Calculated properties

According to HSE06, Zn replacing Si (Zn_Si) in beta-Si3N4 (charge -1, spin 1/2, about Cs symmetry, nucleus: Si with 4 N at 1.73 to 1.74 Å, 3.33 Å from the atom with the most spin, mean of 2 alike) (remark: the isotropic part lacks core polarization) has a principal ²⁹Si hyperfine value (smallest in size) of 2.01 MHz, a principal ²⁹Si hyperfine value (middle in size) of 3.40 MHz and a principal ²⁹Si hyperfine value (largest in size) of 3.50 MHz.
At the CCSD(T)//PBE0-D3(BJ) level, the gas-phase reaction ReF6 + NH3 → ReF5(NH2) + HF (remark: not checked against measurements; spin-orbit coupling is treated only roughly) shows a reaction enthalpy at 298 K of -36.4 kJ/mol.